According to RPBE-D3(0) on r2SCAN+rVV10 geometries, one N atom on free-standing single-layer 1H-MoS2 bearing one top-face O-for-S substitution (landing site when arriving from above) has a total spin moment Ms of 1 μ_B.

According to HSE06, a Si dangling bond (backed by three Si) with Al in place of the Si near the interface of SiO2 on Si0.75Ge0.25(001) strained to Si (in the Si0.75Ge0.25, 0.8 Å away from interface 2) (remark: one site in one model) has a net spin polarization N↑ − N↓ in charge state -1 of 1 μ_B, a minimum bond length at the Al atom (Al–Si bond), charge state -1 of 2.409 Å, an IAO charge of the Al atom, charge state -1 of 0.00 e and a Hirshfeld spin population of the most spin-polarized atom, Al, charge state -1 of 0.32 μ_B.

At the r2SCAN+rVV10 level, one O atom on free-standing graphene with a six-atom hole (one ring) whose 6 rim atoms each carry one F (at the transition state for passing through) shows a total spin moment Ms of 0.00 μ_B.

At the r2SCAN+rVV10 level, free-standing graphene with a trivacancy (69-atom sheet supercell) shows a total spin moment Ms of 1 μ_B, a radius of the widest straight channel through the sheet (to the nuclei) of 1.90 Å, an out-of-plane buckling of 0.00 Å and a largest displacement of an atom as the defect relaxes of 0.47 Å.

According to HSE06, V_O defect in the interface region of a-La2O3 on a-HfO2 (3.2 Å deep in the a-HfO2 layer measured from interface 1, bonded to 4 Hf) (remark: one site in one model) has a net spin polarization N↑ − N↓ in charge state +1 of 1 μ_B, a shortest Hf–Hf internuclear distance across the vacancy with defect charge q = +1 of 3.37 Å and a Hirshfeld spin population of the most spin-polarized atom, Hf, charge state +1 of 0.31 μ_B.

According to HSE06, V_Ge near the pseudomorphic Ge/Si(001) interface (0.7 Å into the Ge from interface 1, at a site bonded to 2 Ge + 2 Si) (remark: one site in one model) has a net spin polarization N↑ − N↓ in charge state -1 of 1 μ_B, a shortest Si–Si internuclear distance across the vacancy with defect charge q = -1 of 2.76 Å and a Hirshfeld spin population of the most spin-polarized atom, Ge, charge state -1 of 0.16 μ_B.

According to HSE06, a near-interface O vacancy with added NH, for a-SiO2 on a-InGaZnO4 (0.3 Å into the a-SiO2 from interface 1) (remark: one site in one model; the passivant doesn't stay bonded at the defect) has a net spin polarization N↑ − N↓ in charge state +5 of 1 μ_B and a Hirshfeld spin population of the most spin-polarized atom, N, charge state +5 of 0.42 μ_B.

According to HSE06, V_O defect in the interface region of a-Y2O3 on a-SiO2 (at a depth of 0.2 Å in amorphous SiO2 from interface 1, with 2 Si and 1 Y nearest neighbors) (remark: one site in one model) has a net spin polarization N↑ − N↓ in charge state 0 of 0.00 μ_B and a shortest Si–Si internuclear distance across the vacancy with defect charge q = 0 of 2.42 Å.

According to HSE06, a Ga dangling bond (backed by two As and one O) with added NH2 near the interface of Al2O3 on cation-terminated In0.5Ga0.5As(001) (depth 0.3 Å in In0.5Ga0.5As from interface 2, between its lower cation-terminated (001) face and Al2O3) (remark: one site in one model; the passivant also bonds to other atoms) has a net spin polarization N↑ − N↓ in charge state 0 of 0.00 μ_B.

According to HSE06, a near-interface O vacancy complexed with 2 H atoms at o-HfO2(100)/a-SiO2 (0.7 Å from interface 1, on the orthorhombic HfO2 side) (remark: one site in one model) has a net spin polarization N↑ − N↓ in charge state -2 of 0.00 μ_B.

According to HSE06, N on O's site with added H near the interface of amorphous HfO2 on amorphous In3GaZn2O8 (2.6 Å into the amorphous In3GaZn2O8 from interface 1) (remark: one site in one model; the passivant doesn't stay bonded at the defect) has a net spin polarization N↑ − N↓ in charge state +3 of 1 μ_B and a Hirshfeld spin population of the most spin-polarized atom, N, charge state +3 of 0.62 μ_B.

According to HSE06, an N dangling bond (backed by three Ga) with added F near the interface of Si3N4 on the polar faces of GaN (1.1 Å into the GaN from interface 2, the N face, (000-1), of GaN against Si3N4) (remark: one site in one model) has a net spin polarization N↑ − N↓ in charge state 0 of 0.00 μ_B, a minimum bond length at the F atom (F–N bond), charge state 0 of 1.434 Å and an IAO charge of the F atom, charge state 0 of -0.22 e.

At the HSE06 level, a (V_O + 2H) defect near the interface of SiO2 with the GaN(1-100) substrate (0.7 Å into the a-SiO2 from interface 1) (remark: one site in one model; the passivant doesn't stay bonded at the defect) shows a net spin polarization N↑ − N↓ in charge state +4 of 0.00 μ_B.

According to HSE06, a near-interface V_As plus O for Al2O3 on Ga-terminated GaAs(001) (1.7 Å into GaAs from interface 1 (cation-terminated top (001) face of GaAs, in contact with Al2O3)) (remark: one site in one model) has a net spin polarization N↑ − N↓ in charge state +1 of 0.00 μ_B, a minimum bond length at the O atom (O–Ga bond), charge state +1 of 1.832 Å and an IAO charge of the O atom, charge state +1 of -0.81 e.

At the HSE06 level, OH on S's site in free-standing monolayer MoSSe (Janus 2H) (remark: the spin is unsure; such sites, shapes and spins missed their lab check) shows a spin magnetic moment per supercell, charge state -1 of 2 μ_B.

According to HSE06, interstitial O near the interface of SiO2 on the polar faces of Al0.25Ga0.75N (5.7 Å into the amorphous SiO2 from interface 2, the N face, (000-1), of Al0.25Ga0.75N against SiO2, bonded to 1 O + 1 Si at charge +1, bonded to 1 Ga + 1 Si at charge -2) (remark: one site in one model; the defect moves or rebonds away from this site; its depth differs with its charge) has a net spin polarization N↑ − N↓ in charge state -2 of 0.00 μ_B, a minimum bond length at the O atom (O–Ga bond), charge state -2 of 1.719 Å and an IAO charge of the O atom, charge state -2 of -0.85 e.

At the HSE06 level, an O-vacancy–F complex near the interface of HfO2 on SiO2 on Si(001) (model 2) (d = 0.0 Å into Si, interface 1: upper Si(001)/SiO2) (remark: one site in one model) shows a net spin polarization N↑ − N↓ in charge state -1 of 0.00 μ_B, a minimum bond length at the F atom (F–Si bond), charge state -1 of 1.678 Å and an IAO charge of the F atom, charge state -1 of -0.60 e.

At the HSE06 level, Ga at the As site near the GaAs(110) interface with HfO2 on top (site 5.2 Å inside GaAs from interface 1, where the upper (110) face of GaAs meets HfO2, with 4 Ga nearest neighbours) (remark: one site in one model; its depth differs with its charge) shows a net spin polarization N↑ − N↓ in charge state +2 of 0.00 μ_B, a minimum bond length at the Ga atom (Ga–Ga bond), charge state +2 of 2.417 Å and an IAO charge of the Ga atom, charge state +2 of 0.07 e.

According to HSE06, CH substituting for Se in freestanding single-layer GaSe (remark: such sites, shapes and spins missed their lab check) has a spin magnetic moment per supercell, charge state +1 of 0.0 μ_B, a spin magnetic moment per supercell, charge state 0 of 1 μ_B and a spin magnetic moment per supercell, charge state -1 of 0.0 μ_B.

According to HSE06, a Ga vacancy near the interface of pseudomorphic Al0.5Ga0.5N on GaN(0001) (3.5 Å into the Al0.5Ga0.5N from interface 2, the N face, (000-1), of GaN against Al0.5Ga0.5N, at a site bonded to 4 N) (remark: one site in one model; the defect moves or rebonds away from this site) has a net spin polarization N↑ − N↓ in charge state +3 of 0.00 μ_B and a shortest N–N internuclear distance across the vacancy with defect charge q = +3 of 1.26 Å.

According to HSE06, interstitial indium near the interface between amorphous HfO2 and the underlying amorphous InGaZn4O7 (2.7 Å into the amorphous HfO2 from interface 1, bonded to 5 O at charge +3, bonded to 2 Hf + 3 O at charge +1) (remark: one site in one model) has a net spin polarization N↑ − N↓ in charge state +2 of 1 μ_B, a minimum bond length at the In atom (In–O bond), charge state +2 of 2.139 Å, an IAO charge of the In atom, charge state +2 of 0.71 e and a Hirshfeld spin population of the most spin-polarized atom, In, charge state +2 of 0.39 μ_B.

According to HSE06+D3(BJ), interstitial H near the interface of amorphous HfO2 on monolayer WS2 (4.3 Å into the amorphous HfO2 from interface 1, bonded to 1 Hf + 1 O at charge +1, bonded to 2 Hf at charge -1) (remark: one site in one model) has a net spin polarization N↑ − N↓ in charge state +1 of 0.00 μ_B, a minimum bond length at the H atom (H–O bond), charge state +1 of 1.014 Å and an IAO charge of the H atom, charge state +1 of 0.36 e.

At the r2SCAN+rVV10 level, one C atom on free-standing monolayer h-BN with a Stone-Wales defect (the relaxed defect's two sides differ, and one is called the upper, where it lands from above) (remark: bonds of the sheet break open; the atom heals the defect) shows a total spin moment Ms of 0.00 μ_B, a largest antiparallel local magnetic moment (magnitude, within the PAW sphere) of 0.18 μ_B and a max. local moment magnitude (PAW sphere) of 0.32 μ_B.

At the HSE06-D3(BJ) on r2SCAN+rVV10 geometries level, one S atom on free-standing graphene with a divacancy whose 4 rim atoms are replaced by N (where it lands) (remark: the spin state depends on the k-mesh) shows a total spin moment Ms of 0.00 μ_B.

At the HSE06 level, C_Si near the 4H-SiC(0001)/Al2O3 interface (in 4H-SiC, 0.6 Å from C-face Al2O3/4H-SiC(000-1) interface 2, site coordinated by 4 C) (remark: one site in one model) shows a net spin polarization N↑ − N↓ in charge state -2 of 0.00 μ_B, a minimum bond length at the C atom (C–C bond), charge state -2 of 1.571 Å and an IAO charge of the C atom, charge state -2 of 0.11 e.

At the HSE06 level, interstitial oxygen near the interface between amorphous HfO2 and the underlying amorphous Al2O3 (d = 5.1 Å from interface 2 into a-Al2O3, bonding: 2 O (q = +2), 3 Al (q = -2)) (remark: one site in one model; its depth differs with its charge) shows a net spin polarization N↑ − N↓ in charge state +2 of 0.00 μ_B, a minimum bond length at the O atom (O–O bond), charge state +2 of 1.402 Å and an IAO charge of the O atom, charge state +2 of 0.02 e.

At the HSE06 level, a (V_N + 2H) defect near the interface of Al2O3 with the GaN(0001) substrate (Ga-face GaN(0001)/Al2O3, interface no. 1, 1.5 Å on the GaN side) (remark: one site in one model) shows a net spin polarization N↑ − N↓ in charge state 0 of 1 μ_B and a Hirshfeld spin population of the most spin-polarized atom, Ga, charge state 0 of 0.19 μ_B.

According to HSE06, a Si dangling bond (backed by two Si and one Ge) with added OH near the interface of SiO2 on Si0.5Ge0.5(001) strained to Si (in the Si0.5Ge0.5, 0.8 Å away from interface 2) (remark: one site in one model; its depth differs with its charge) has a net spin polarization N↑ − N↓ in charge state 0 of 0.00 μ_B.

At the HSE06 level, P on Si's site with added H near the interface of SiO2 on Si(001) (7.8 Å into the Si from interface 1) (remark: one site in one model) shows a net spin polarization N↑ − N↓ in charge state +1 of 1 μ_B and a Hirshfeld spin population of the most spin-polarized atom, P, charge state +1 of 0.30 μ_B.

According to HSE06, the oxygen-vacancy–nitrogen complex near the interface of a-Al2O3-capped β-Ga2O3(-201) (1.1 Å inside β-phase Ga2O3 from interface #1) (remark: one site in one model) has a net spin polarization N↑ − N↓ in charge state -1 of 0.00 μ_B, a minimum bond length at the N atom (N–Ga bond), charge state -1 of 1.798 Å and an IAO charge of the N atom, charge state -1 of -0.97 e.

According to HSE06, a V_O defect in the vicinity of the interface between HfO2 and the In-terminated (001) surface of InP (2.1 Å into the amorphous HfO2 from interface 1, the upper cation-terminated (001) face of InP against HfO2, at a site bonded to 3 Hf) (remark: one site in one model) has a net spin polarization N↑ − N↓ in charge state +2 of 0.00 μ_B and a shortest Hf–Hf internuclear distance across the vacancy with defect charge q = +2 of 3.58 Å.

At the HSE06 level, N_O near the a-Al2O3/a-InGaZnO4 interface (at a depth of 1.8 Å in amorphous InGaZnO4 from interface 2, with 2 In and 2 Zn nearest neighbors) (remark: one site in one model) shows a net spin polarization N↑ − N↓ in charge state +2 of 1 μ_B, a minimum bond length at the N atom (N–O bond), charge state +2 of 1.358 Å, an IAO charge of the N atom, charge state +2 of -0.65 e and a Hirshfeld spin population of the most spin-polarized atom, N, charge state +2 of 0.65 μ_B.